Calculated properties

| Crystal | Symmetry | System | Theory | Remark | Surface formation energy [J/m2] |
|---|---|---|---|---|---|
| La16YIr15O48 | P-1 | (001) surface | DFT (r2SCAN) | may be polar | 1.47 |
| MgZrO3 | R3c | (01-15) surface | DFT (r2SCAN) | - | 1.78 |
| PtCu7(311) surface | Fm-3m, No. 225 | - | DFT (r2SCAN) | - | 1.89 |
| Ni4GaGeSi2 | Pm | (101) surface, no spin | r2SCAN+rVV10 | - | 2.08 |
| LiZnBeAlSe4(010) surface | Pc, No. 7 | - | r2SCAN+rVV10 | - | 0.51 |
| Ca7Mg2N6(20-1) surface | C2/m, No. 12 | - | r2SCAN+U | - | 0.71 |
| Ba7Sr6Hg(O2)14 | P1 | (010) surface | DFT (r2SCAN) | may be polar | 0.61 |
| TiVO4(10-1) surface | P2_1/m, No. 11 | - | r2SCAN+rVV10 | - | 0.82 |